DFT results

At the r2SCAN with spin–orbit coupling + Boltzmann transport with a constant mean free path level, Ni3Sn-type ZrNi3 (after r2SCAN structural relaxation) (remark: not checked against measurements) shows a transverse Lorentz-force magnetoresistance Δρ/ρ (mean over three axes, B × MFP = 100 T nm) of 1.9 %, a transverse Lorentz-force magnetoresistance Δρ/ρ (mean over three axes, B × MFP = 1000 T nm) of 60 %, an ordinary (orbital) longitudinal magnetoresistance averaged over three axes at a field–mean-free-path product of 100 T nm of 0.54 % and an ordinary (orbital) longitudinal magnetoresistance averaged over three axes at a field–mean-free-path product of 1000 T nm of 11 %. According to r²SCAN, a Ga atom (bonded to 4 O; to 5 O without the defect; 3.74 Å from the defect) at an O vacancy holding one H (charge -1; as H on metal; the missing O was bonded to 2 In, 1 Ga and 1 Zn; nearest metals Zn at 1.6 Å, In at 2.0 Å, In at 2.7 Å, Ga at 3.3 Å and Zn at 3.4 Å) in amorphous InGaZnO4 of low density (5.53 g/cm³) (remark: such values missed their lab check; a learned potential made the glass; metals trap two of the electrons, and in HSE06 such forms are almost never as stable as charge +1; includes a lasting rearrangement of the glass) has a gallium-71 quadrupolar coupling C_Q of 32.1 MHz and an electric-field-gradient (EFG) asymmetry η of 0.35. At the DD-r2SCAN level, O_N-B_Ga in wurtzite gallium(III) nitride (charge-state-specific ground-state geometry) (remark: not checked against measurements) shows a trace of the relaxation volume tensor for q = +1, EF at the VBM of -8.3 Å³, a relaxation volume at charge +1, Fermi level at the bottom of the conduction band of -2.3 Å³, a linear strain dependence of the formation energy under in-plane biaxial tension on (001), defect charge +1, Fermi level pinned at the valence band edge of 80 meV/%, a dE_f/dε for uniaxial stress ∥ [100] (ε > 0 in tension, q = +1, EF = E_VBM, min. over orientations) of -12 meV/% and a formation energy change per unit tensile strain under [100] uniaxial stress, highest value over orientations, q = +1, EF at the valence band maximum of 104 meV/%. At the PBEsol on r2SCAN+rVV10 geometries level, perovskite CaTiO3 with 1 Mg for Ti and 2 Ta for Ti in 8 formula units (lowest arrangement found, stress-free, space group P1, pseudocubic axes a ≤ b ≤ c) (remark: this method missed its lab check) shows a high-frequency dielectric constant along a of 5.52, an optical dielectric constant along the b axis of 5.54 and a high-frequency dielectric constant along c of 5.39. According to RPBE//r2SCAN+rVV10, the reaction AsH2* → AsH* + H* (decomposition of an adsorbed fragment; the group's H moves to a surface Ge atom that is three or more bonds from its site, and its As atom bonds to a surface Ge atom that is two bonds from its site) at the two atoms of one dimer (Ge-AsH2 and Ge-H) on otherwise clean Si(001)-2×1, with its top layer of Ge (2.36 nm² cell) (remark: r2SCAN+rVV10 missed its lab check on barriers; a lower path may exist; other bonds change too; the saddle covers only part of the step) has a forward reaction barrier, Ea,fwd of 1.99 eV. At the PBEsol (partly with r2SCAN force constants) + T-matrix and Boltzmann transport level, the W_Ge defect in diamond-cubic germanium (neutral charge state, spin moment 2 μB, defect density 1×10²⁰ cm⁻³) (remark: the same calculation in r2SCAN missed its lab check; leaves out scattering by the defect's spin or reorientation; from a small supercell, whose images affect the defect strongly; the host's gap nearly or wholly closes in this functional) shows a kL (T = 200 K) of 40.1 W/m·K, a kL (T = 400 K) of 22.6 W/m·K and a kL (T = 600 K) of 15.6 W/m·K. According to r²SCAN, a Zn atom (bonded to 4 O; 3.84 Å from the defect) at interstitial H (charge -1; as H on metal; nearest metals Zn at 1.5 Å, Zn at 1.9 Å, Zn at 2.3 Å, In at 2.7 Å and Zn at 3.3 Å) in a-InGaZnO (In:Ga:Zn = 2:1:2) (remark: such values missed their lab check; a learned potential made the glass; usually not the lowest form at this charge; includes a lasting rearrangement of the glass) has a ⁶⁷Zn quadrupole coupling constant (C_Q) of 28.6 MHz and an electric-field-gradient (EFG) asymmetry η of 0.17. According to PBEsol on r2SCAN geometries, an extra Ru atom in organosilicate glass (SiCOH) with CH2 as a quarter of its bridges (mean over cells' lowest sites) (remark: not checked against measurements; the glass is a bond-switching model; this method may prefer other sites) has an E(+1/0) - E_VBM of 1.05 eV and an E(0/-1) - E_VBM of 3.40 eV. At the ωB97M-V//ωB97X-D3(BJ) level, gaseous Ir(C2Me2)(CO) (name: (2-butyne)(carbonyl)iridium) (remark: not checked against measurements) shows an adiabatic ionization energy of 7.04 eV. At the B2GP-PLYP-D3(BJ)//ωB97X-D3(BJ) level, the gas-phase dissociative electron attachment e⁻ + La(SMe)3 → La(SMe)2 + SMe⁻ (remark: not checked against measurements) shows a reaction threshold energy from thermochemistry at 0 K of 2.17 eV. According to r²SCAN, an O atom (bonded to 2 In, 1 Ga and 1 Zn; 3.29 Å from the defect) at an O vacancy (charge 0; the missing O was bonded to 2 In and 1 Zn; nearest metals In at 1.7 Å, Zn at 1.8 Å, In at 1.9 Å, In at 3.3 Å and Zn at 3.3 Å) in a-InGaZnO (In:Ga:Zn = 3:1:1) (remark: not checked against measurements; a learned potential made the glass; it may ionize in a larger cell; includes a lasting rearrangement of the glass; with the core hole its sign may differ) has an initial-state chemical shift of the O 1s binding energy from its mean in the defect-free film of -0.41 eV and an initial-state chemical shift of the O 1s XPS binding energy from the same atom's defect-free value of -0.29 eV. According to optB88-vdW//r2SCAN+rVV10, the reaction Hf(MeCp)2Me(OMe) → Hf(MeCp)2(OMe)* + Me* (Hf(MeCp)2Me(OMe) = methoxo(methyl)bis(methylcyclopentadienyl)hafnium) on hydroxylated monoclinic ZrO2(-111), with 4.5 bridging OH per nm² (1.33 nm² cell) (remark: r2SCAN+rVV10 missed its lab check on barriers) has a ΔETS (vs. separated reactants) of -0.57 eV. According to r2SCAN+rVV10, the reaction Si-H* + MoO2Cl2 → Si-MoO2Cl* + HCl (ligand exchange on a hydrogen-ended surface) on 4H-SiC(0001), with one H on each top Si atom (periodic surface cell, 0.98 nm²) (remark: on the hexagonally stacked one of this polytype's two terraces; the saddle covers only part of the step) has a ZPE shift of the forward reaction barrier, from the adsorbed state of -0.02 eV and a change in the transition-state energy on including ZPE, versus separated reactants of -0.02 eV. At the HSE06 ΔSCF on r2SCAN+rVV10 geometries level, an O atom (bonded to C, and to Al of the surface) of intact adsorbed benzaldehyde on amorphous Al2O3 surface at a coverage of 7.2 OH per nm² (adsorbate coverage of 0.90 per nm²) (remark: its lab check passed, but had no case like this; one small patch, and a learned potential made the glass; the surface is metastable, as it has a lower form; less sure, as electrons probably drifted into a level that the hole pulls down) shows an EB(O 1s) (adsorbate-free surface E_vac = 0, calibrated to one experimental line) of 538.01 eV and a ΔEB(O 1s) relative to the substrate line of 2.02 eV. According to ωB97M-V/C-PCM//B3LYP-D4, Si-Si bond cleavage in Si(SiH3)2(OH)-SiH3 (a cluster model of silicon) by HF in aqueous solution (associative pathway, 4 additional explicit waters, etchant concentration 1 mol/L) (remark: this method missed its lab check; the change with temperature is unreliable) has a log10(k_Eyring/s⁻¹) per bond at 80 °C with 1 mol/L etchant of -4.1. According to r2SCAN+rVV10, an unsupported (111) nanosheet comprising 4 cationic layers of orthorhombic Pca21-HfO2 (spontaneous polarization along c, positive termination gains 1 F⁻ and negative termination has 1 O swapped for F, both per 45 Å²) (remark: not checked against measurements) has a film-center polar displacement along the bulk polar direction divided by the bulk polar displacement of 101 %, a mid-film cation–anion polar displacement (in-plane magnitude) of 0.225 Å and an out-of-plane cation displacement relative to the anions at the slab centre (towards the positive face) of 0.184 Å. According to PBE0-D3(BJ) on r2SCAN+rVV10 geometries, the reaction P-O + H2 → P-H + H-O of one molecule with one P-O bond in glassy phosphosilicate network of composition Si32P4O74 with 0.125 P atoms per Si (at a single typical bond 1.55 Å long, where the attacked phosphorus has 4 P–O bonds and the leaving oxygen has 1 O–P and 1 O–Si bonds 145° apart) (remark: the glass is a bond-switching model) has a calculated electronic gap of the cell at k = 0 before the gas molecule enters of 7.79 eV, a calculated band gap Eg of the simulation cell (Γ point, pre-reactive complex) of 7.69 eV and a calculated Γ-point band gap of the product supercell of 7.91 eV. At the transition-state theory on rev-vdW-DF2//r2SCAN+rVV10 (no better than guessing on published processes) level, the initial uptake of tetrakis(dimethylamido)hafnium after the inhibitor (diethylamino)trimethylsilane (100 Pa; a layer with a one-molecule gap in each cell wherever it stays) on clean W(110) surface versus an a-HfO2 surface with 6.7 OH groups per nm² (precursor partial pressure 10 Pa) (remark: this method missed its lab check on sticking probabilities; first steps on ideal surfaces, not a film's selectivity; one patch of a glass that a learned potential made; this approach missed its lab check on selectivity; uptake on W(110) may be too high) shows a log10 of the ratio of the uptake rate on W(110) to that on HfO2 at 150 °C of 0.0, a log10 of the ratio of the uptake rate on W(110) to that on HfO2 at 250 °C of 0.0 and a log10 of the ratio of the uptake rate on W(110) to that on HfO2 at 350 °C of -0.6. According to r2SCAN + Landauer transport, Ti on the Sc site at the Σ5 (210)[001] symmetric tilt grain boundary of L1_2 Al3Sc (solute coverage of 0.89 nm⁻²) (remark: this method missed its lab check on pure metals' clean boundaries; may not be converged) has a RA_doped − RA_clean of 0.020 fΩ m², a specific resistance (resistance × area) of 1.55 fΩ m², a mean reflection coefficient for electrons of 47.2 % and a G/A (Landauer) of 0.3040 ×10¹⁵ S/m². According to r2SCAN-D4//ωB97X-D3(BJ), the reaction CrS(g) + e⁻ → Cr⁺(g) + S⁻(g) + e⁻ (remark: not checked against measurements) has a reaction threshold energy from thermochemistry at 0 K of 8.58 eV. According to r²SCAN, the Mg_i defect in α-beryllia has a shortest Mg–O separation, defect charge +2 of 1.86 Å. According to ωB97M-V/SMD//B3LYP-D4 with 12 explicit outer waters and a learned potential's vibrations, the aqueous conversion of [Hf(HPO4)(OH)2(H2O)3] (pentagonal bipyramidal, singlet, ligand bound by 2 phosphoryl O, protonated at phosphoryl O) to [Hf(H2PO4)(OH)3(H2O)2] (octahedral, singlet, ligand bound by 1 phosphoryl O, protonated at phosphoryl O ×2) (balanced by liquid water; ligand, in any protonation state: phosphate) (remark: not checked against measurements; unsure by about 10 kJ/mol) has a standard Gibbs energy change (ΔG°, 25 °C) of 15.0 kJ mol⁻¹. According to optB88-vdW//rev-vdW-DF2, the dissociation of Si3H8* into SiH3SiH2SiH2* and H* on the Si-terminated TiSi(210) surface (lattice parameters b < c < a) (remark: not checked against measurements; an adsorbate has partly split) has a ΔE_rxn (species adsorbed separately) of -0.22 eV. At the PBEsol on r2SCAN geometries level, Bi_W in a-W2N (averaged over sites) (remark: not checked against measurements; a learned potential made the glass; some hops end in hardly any well; only 1 site gave a value; sites were chosen for an easy hop of the host's atom) shows a barrier to jump into a neighbouring W vacancy of 1.87 eV and an excess activation energy of vacancy-mediated hopping over W's own (hop barrier difference less vacancy binding) of -1.83 eV.